Relaxed structures from a DFT study of the aqueous equilibrium [Rh(NH3)(H2O)5]³⁺ ⇌ [Rh(NH3)(OH)(H2O)4]²⁺ + H⁺

They can include metastable forms and fragments. Learned potentials proposed many of the starting structures.

A dissolved species (13 H, 1 N, 5 O and 1 Rh atoms, charge +3, singlet), relaxed in B3LYP-D4 in a continuum of water:
20
pbc="F F F"
Rh 0.058 -0.01 -0.021
N -1.46 1.077 0.763
H -2.021 0.519 1.417
H -1.117 1.9 1.271
H -2.085 1.409 0.019
O -1.263 -1.531 -0.367
O 1.348 1.538 0.336
O 1.656 -1.09 -0.841
O -0.363 0.811 -1.848
O 0.489 -0.863 1.787
H -0.263 -1.346 2.179
H 1.429 1.786 1.276
H 1.895 -1.881 -0.325
H -0.821 -2.354 -0.65
H -0.369 0.156 -2.572
H 0.784 -0.227 2.466
H 0.276 1.498 -2.113
H -1.922 -1.329 -1.057
H 2.254 1.34 0.033
H 1.495 -1.402 -1.75

A dissolved species (13 H, 1 N, 5 O and 1 Rh atoms, charge +3, singlet), relaxed in B3LYP-D4 in a continuum of water:
20
pbc="F F F"
Rh -0.018 -0.086 -0.011
N -0.559 1.514 -1.127
H 0.199 2.204 -1.171
H -1.385 1.98 -0.734
H -0.787 1.238 -2.089
O 1.757 0.841 0.403
O 0.57 -1.764 1.098
O 0.777 -0.96 -1.682
O -0.904 0.774 1.621
O -1.784 -1.04 -0.408
H 1.137 -1.55 1.861
H 1.145 -1.843 -1.489
H 2.533 0.288 0.19
H -1.921 -1.231 -1.355
H -0.504 1.625 1.884
H 1.849 1.078 1.345
H -2.573 -0.545 -0.116
H 1.505 -0.451 -2.087
H -0.86 0.203 2.412
H -0.179 -2.275 1.455

A dissolved species (13 H, 1 N, 5 O and 1 Rh atoms, charge +3, singlet), relaxed in B3LYP-D4 in a continuum of water:
20
pbc="F F F"
Rh -0.018 0.013 -0.011
N -0.182 1.296 1.548
H -1.127 1.691 1.608
H 0.477 2.076 1.451
H 0.016 0.828 2.44
O 1.532 -0.932 0.934
O 0.112 -1.282 -1.653
O 1.32 1.299 -0.871
O -1.35 -1.224 0.93
O -1.574 0.97 -0.934
H 1.908 -1.65 0.39
H -1.308 -2.146 0.614
H 0.971 -1.233 -2.112
H -1.866 0.5 -1.737
H 2.25 1.053 -0.706
H -0.018 -2.222 -1.433
H 1.282 -1.344 1.783
H -2.278 -0.943 0.817
H -1.372 1.882 -1.217
H 1.226 1.366 -1.84

A dissolved species (13 H, 1 N, 5 O and 1 Rh atoms, charge +3, singlet), relaxed in B3LYP-D4 in a continuum of water:
20
pbc="F F F"
Rh -0.046 -0.05 -0.014
N 0.623 -0.694 -1.811
H 1.426 -1.324 -1.701
H -0.109 -1.208 -2.316
H 0.919 0.093 -2.4
O -0.533 -1.988 0.433
O 1.82 -0.373 0.762
O 0.454 1.858 -0.555
O -0.785 0.62 1.828
O -1.921 0.174 -0.803
H -1.463 -2.092 0.71
H 0.007 -2.37 1.15
H 2.495 0.258 0.449
H 1.834 -0.315 1.736
H -0.298 2.477 -0.502
H 1.16 2.243 -0.003
H -0.348 1.431 2.145
H -0.692 -0.031 2.548
H -2.57 0.464 -0.134
H -1.973 0.829 -1.525

A dissolved species with 12 outer waters (37 H, 1 N, 17 O and 1 Rh atoms, charge +3, singlet), relaxed in B3LYP-D4 in a continuum of water:
56
pbc="F F F"
Rh -1.002 0.325 0.791
N -2.67 0.947 1.773
H -3.431 0.27 1.659
H -2.506 1.061 2.778
H -2.997 1.846 1.406
O -2.072 -1.26 0.047
O -0.029 1.998 1.467
O 0.709 -0.312 -0.226
O -1.582 1.508 -0.793
O -0.398 -0.787 2.391
H -0.839 -1.688 2.467
H -0.007 2.198 2.441
H 1.048 -1.214 0.033
H -1.581 -2.134 0.071
H -2.007 0.955 -1.496
H -0.582 -0.347 3.279
H -0.787 1.937 -1.245
H -2.266 -1.1 -0.915
H 0.898 2.067 1.112
H 0.57 -0.338 -1.222
O -0.83 -3.599 0.128
H -1.031 -4.262 -0.549
H 0.144 -3.424 0.089
O 0.407 4.959 -3.195
H -0.418 5.436 -3.011
H 0.457 4.923 -4.164
O 2.252 1.916 0.104
H 2.048 0.966 -0.036
H 3.169 1.969 0.411
O -0.874 0.279 4.743
H -1.817 0.271 4.967
H -0.638 1.229 4.627
O -1.455 -3.186 2.741
H -2.415 -3.151 2.875
H -1.333 -3.551 1.835
O 1.718 -2.738 0.234
H 2.182 -2.908 1.068
H 2.378 -2.888 -0.489
O -2.281 -0.463 -2.485
H -1.36 -0.482 -2.848
H -2.898 -0.602 -3.219
O 0.523 2.48 -2.035
H 0.478 3.378 -2.447
H 1.258 2.498 -1.388
O 3.445 -3.026 -1.873
H 3.58 -3.953 -2.131
H 4.332 -2.702 -1.647
O 0.364 -0.169 -2.838
H 0.527 0.799 -2.845
H 1.111 -0.609 -3.321
O -0.015 2.777 4.04
H 0.856 3.029 4.388
H -0.574 3.562 4.157
O 2.365 -1.567 -4.009
H 2.795 -2.074 -3.282
H 3.079 -1.049 -4.412

A dissolved species (12 H, 1 N, 5 O and 1 Rh atoms, charge +2, singlet), relaxed in B3LYP-D4 in a continuum of water:
19
pbc="F F F"
Rh 0.035 0.079 -0.028
N -0.986 -0.014 1.72
H -1.971 -0.265 1.583
H -0.576 -0.706 2.356
H -0.958 0.896 2.193
O -1.546 0.964 -0.992
O 0.667 1.853 0.549
O 1.104 0.144 -1.843
O -0.726 -1.833 -0.592
O 1.646 -0.776 0.916
H -2.388 0.48 -0.909
H -1.714 1.864 -0.655
H 1.139 2.25 -0.199
H 0.706 0.747 -2.496
H 2.025 0.441 -1.74
H -0.505 -2.545 0.034
H -0.381 -2.128 -1.452
H 2.267 -0.085 1.216
H 2.162 -1.368 0.338

A dissolved species (12 H, 1 N, 5 O and 1 Rh atoms, charge +2, singlet), relaxed in B3LYP-D4 in a continuum of water:
19
pbc="F F F"
Rh -0.008 -0.003 -0.089
N -0.545 1.834 -0.751
H -1.155 1.753 -1.572
H 0.272 2.391 -1.023
H -1.057 2.36 -0.035
O 1.249 0.891 1.387
O -1.148 -0.751 -1.51
O 0.588 -1.9 0.605
O 1.565 0.026 -1.411
O -1.613 0.028 1.192
H 1.729 0.229 1.914
H 0.77 1.438 2.033
H -1.21 -1.708 -1.359
H -0.075 -2.326 1.177
H 0.761 -2.538 -0.111
H 2.358 -0.428 -1.072
H 1.318 -0.444 -2.23
H -2.371 -0.451 0.807
H -1.43 -0.402 2.047

A dissolved species (12 H, 1 N, 5 O and 1 Rh atoms, charge +2, singlet), relaxed in B3LYP-D4 in a continuum of water:
19
pbc="F F F"
Rh 0.022 0.037 -0.126
N 1.108 -1.657 0.104
H 1.841 -1.73 -0.61
H 0.516 -2.491 0.028
H 1.567 -1.685 1.021
O -0.723 -0.73 -1.884
O 1.446 0.891 -1.182
O -1.595 -0.88 0.922
O -1.126 1.78 -0.425
O 0.808 0.738 1.637
H -0.108 -0.542 -2.618
H -1.568 -0.317 -2.138
H 2.303 0.738 -0.753
H -1.477 -0.9 1.888
H -2.446 -0.431 0.775
H -0.575 2.496 -0.789
H -1.518 2.138 0.39
H 1.403 1.499 1.501
H 0.123 1.045 2.259

A dissolved species with 12 outer waters (36 H, 1 N, 17 O and 1 Rh atoms, charge +2, singlet), relaxed in B3LYP-D4 in a continuum of water:
55
pbc="F F F"
Rh 0.747 -1.236 -0.315
N 1.618 -3.07 -0.225
H 1.932 -3.382 -1.15
H 0.97 -3.775 0.137
H 2.437 -3.058 0.39
O -0.566 -2.006 -1.711
O 1.995 -0.691 -1.789
O -0.612 -1.839 1.165
O -0.143 0.645 -0.427
O 2.078 -0.579 1.096
H -0.076 -2.185 -2.561
H -1.288 -1.345 -1.917
H 2.9 -0.62 -1.45
H -0.313 -1.482 2.045
H -1.523 -1.475 0.999
H 0.483 1.382 -0.63
H -0.652 0.943 0.382
H 2.431 0.345 0.907
H 1.632 -0.555 1.989
O 0.586 -0.762 3.284
H 0.17 0.053 3.646
H 0.873 -1.315 4.051
O 1.375 -2.303 5.401
H 1.038 -3.212 5.352
H 2.338 -2.405 5.461
O -0.688 1.559 4.051
H -1.315 1.501 4.79
H -0.126 2.325 4.256
O 1.283 1.385 -3.35
H 1.534 0.61 -2.774
H 0.396 1.174 -3.677
O 1.209 -2.363 -3.675
H 1.691 -1.72 -3.081
H 1.074 -1.893 -4.512
O -3.524 0.75 -4.258
H -3.013 0.509 -5.047
H -3.643 1.711 -4.33
O -1.723 1.563 1.474
H -2.37 0.83 1.386
H -1.41 1.562 2.406
O -3.021 -0.744 0.64
H -3.003 -0.554 -0.328
H -3.845 -1.223 0.814
O 1.225 2.935 -1.096
H 1.182 2.58 -2.017
H 0.36 3.359 -0.883
O 3.072 1.79 0.548
H 3.223 2.346 1.327
H 2.419 2.283 -0.007
O -2.363 -0.082 -1.932
H -1.679 0.556 -1.648
H -2.761 0.254 -2.773
O -1.198 3.841 -0.121
H -1.49 3.077 0.423
H -1.926 4.006 -0.738
